## ZrSiO4 (space group I41/amd), Ni migration by the interstitial mechanism, path: the lowest for long-range travel along one line, charge +2
DFT-HSE06 results
remark: the supercell may bias an open shell's anisotropy; not checked against measurements
slope of the migration barrier with tensile biaxial strain in the (001) plane: -92 meV/%
slope of the migration barrier with tensile strain under uniaxial stress along [100]: -44 meV/%